Rh4CoAl5 (P4/mmm) was studied in SevenNet-0 (machine-learned potential), where its formation energy equals -1.01 eV/atom.

Within DSH, a neutral vacancy on the cadmium sublattice (site 2 of 4) in MgCd4Hg3S8 (P3m1) (48-atom host supercell) (remark: doubtful: the moment doesn't fit the electron count, so bands are partly filled on this k-mesh) is found to have a calculated widest gap near the Fermi level of 1.112 eV, a calculated gap between filled and empty levels of 0.000 eV, a net spin moment of the cell of 1 μB and a largest spin moment on one atom of 0.455 μB.

Within HSE06, a neutral yttrium self-interstitial in Y2Ru3CoSi4 (P-4m2) (supercell size: 30 atoms, reference: pure elements) (remark: doubtful: it includes the strain energy of another functional's geometry) is found to have a formation energy of 5.42 eV.

Within PBEsol, an antimony substitutional on silicon in strontium metasilicate (SrSiO3) (Pna21) (1/8 substitution) is found to have a substitution energy of 6.40 eV.

A mercury substitutional on gold in RbAuSe (Cmcm) (1/8 substitution) was studied in HSE06, where its calculated widest gap near the Fermi level equals 0.906 eV, its calculated gap between filled and empty levels equals 0.906 eV, its net spin moment of the cell equals 1 μB and its largest spin moment on one atom equals 0.213 μB.

Pb substituting for Sn in Cu2HgSnSe4 (Pmn21) (1 in 4) was studied in PBEsol, where its lattice constant a equals 8.223 Å, its lattice constant b equals 7.032 Å, its lattice constant c equals 6.725 Å, its mean distance from the doped site to its 4 nearest neighbours equals 2.709 Å and its change in volume per atom equals 0.788 %.

A neutral vacancy on the lanthanum sublattice in LaAuGa2 (R-3m) (32-atom host supercell) was studied in r²SCAN, where its density of states within about 0.4 eV of the Fermi level equals 0.463 states/eV per atom.

Within LDA, a neutral aluminum-on-yttrium antisite defect (12-fold site) in Y3Co2Al9 (C2/m) (supercell size: 28 atoms, reference: pure elements) (remark: doubtful: it includes the strain energy of another functional's geometry) is found to have a formation energy of 2.83 eV.

Within HSE12, a sheet of Hf2ZrTiSe8 is found to have a calculated widest gap near the Fermi level of 1.237 eV and a calculated gap between filled and empty levels of 1.237 eV.

Within HISS, the Y6Au5Sn(010) surface (Cmmm) (film 7.6 angstroms in thickness) is found to have a density of states within about 0.2 eV of the Fermi level of 0.558 states/eV per atom.

A film with its surfaces parallel to the (001) planes of BaSnCuSe3 (≈9-Å-thick layer, indices in the ordered crystal's lattice basis) was studied in LDA, where its density of states within about 0.2 eV of the Fermi level equals 0.577 states/eV per atom.

Within PBEsol, a platinum substitutional on palladium in PdSn4 (C2/m) (1/6 substitution) is found to have a substitution energy of -0.16 eV.

Ge substituting for N (3-fold site) in Si2CN4 (Pc) (1 in 16) was studied in HSE06 (remark: doubtful: two programs disagree under PBEsol), where its change in volume per atom equals 4.742 %.

A neutral Pt vacancy in SrPtO3 (Cmcm) (30-atom cell, from the pure elements) was studied in TM (remark: doubtful: it includes the strain energy of another functional's geometry), where its formation energy equals 3.88 eV.

Within PBEsol, Lu2VBiO8 (I-4) (remark: doubtful: the cell and its end members may not have kept one structure) is found to have an energy of mixing from LuVO4 and LuBiO4 in the I41/a structure of 30.18 meV/atom.

Within PBEsol, an antimony substitutional on selenium (next to 4 Hg) in MgHg3Se2Te2 (Pmm2) (1/8 substitution) is found to have a substitution energy of 1.09 eV.

Within PET-OMat-S (machine-learned potential), SrCd6ZnAg3 (Amm2) is found to have a volume of 23.0 Å³/atom.

Within LDA, Ti2Sn (P63/mmc) (remark: doubtful: the average over energy may be far from the value at the Fermi level itself, and can even change the other way) is found to have a density of states within about 0.4 eV of the Fermi level of 0.978 states/eV per atom.

the HfTaW2Si2(110) surface (Fmm2) (film 6.5 angstroms in thickness) was studied in PET-OMAD-S (machine-learned potential), where its surface energy equals 2.57 J/m2.

Within PBEsol, the Sc3RhNi2(110) surface (P4/mmm) (film 6.6 angstroms in thickness) is found to have a work function of 3.85 eV.

Within r²SCAN, Ta substituting for Ga in zinc-blende GaSb (F-43m) (3.7% Ta) is found to have a net spin moment of the cell of 2 μB and a largest spin moment on one atom of 1.205 μB.

Within BEEF-vdW, Hf2Zr4CoIn2 (Amm2) is found to have a density of states within about 0.4 eV of the Fermi level of 1.101 states/eV per atom and an energy of mixing from Zr6CoIn2 and Hf6CoIn2 in the P-62m structure of 16.86 meV/atom.

Within r2SCAN+rVV10, the Y6In3O2(101) surface (I4/mmm) (film 4.6 angstroms in thickness) is found to have a surface energy of 1.14 J/m2.

Within rVV10, Hf3TiS3Se5 (Pm) is found to have a formation energy of -1.37 eV/atom.

BaCuCrTeS2 (P21/m) was studied in HSE06 (remark: doubtful: it includes the strain energy of another functional's geometry), where its formation energy equals -1.14 eV/atom.

Within SevenNet-0 (machine-learned potential), the RuFeRhGa(110) surface (F-43m) (film 8.4 angstroms in thickness) is found to have a surface energy of 1.74 J/m2.

Within DD-r2SCANH, a neutral vacancy on the carbon sublattice (next to 4 Si) in silicon carbide (SiC) (Amm2) (48-atom host supercell) is found to have a calculated widest gap near the Fermi level of 1.156 eV and a calculated gap between filled and empty levels of 1.156 eV. As measured, undoped SiC (4H, P63mc) has a band gap of 3.2 eV (298 K).

Within LDA, the Cd3S2Se(10-10) surface (P63mc) (film 7.3 angstroms in thickness) is found to have an electron affinity of 4.68 eV.

A neutral Pb vacancy in Pb2AlTaO6 (Fm-3m) (30-atom cell, from the pure elements) was studied in r2SCAN+rVV10, where its formation energy equals 4.77 eV.

A neutral Zr vacancy in ZrTi3Ge2 (I4mm) (30-atom cell) was studied in r2SCAN+SOC, where its density of states within about 0.4 eV of the Fermi level equals 1.018 states/eV per atom.

A two-dimensional crystal of Cu2MoSe4 (I-42m) (N = 4 layers) was studied in r²SCAN, where its electron affinity equals 4.39 eV.

A cobalt substitutional on beryllium in wurtzite beryllium oxide (P63mc) (1/36 substitution) was studied in r2SCAN+rVV10, where its net spin moment of the cell equals 3 μB and its largest spin moment on one atom equals 2.415 μB.